{"formula": "ordered Cd0.75Hg0.25Se", "sg": "Pmc21", "xc": "HSE12s", "calculated band-gap energy [eV]": 1.23}
{"formula": "As2 Ba3 Bi1 Na3", "sg": "P-62m", "case": "(10-10) surface, 14.2 Å slab", "xc": "DFT-PBEsol", "calculated band-gap energy [eV]": 0.38}
{"formula": "Sb1 Si1 Ti1", "case": "(100)-oriented slab, thickness ≈ 9 Å, indices referred to the ordered cell, Zr substituted for the outermost Ti", "xc": "DFT-PBEsol", "calculated band-gap energy [eV]": 0.00}
{"formula": "Sc4GeO8", "sg": "C2/m", "xc": "DFT-PBEsol", "calculated band-gap energy [eV]": 3.40}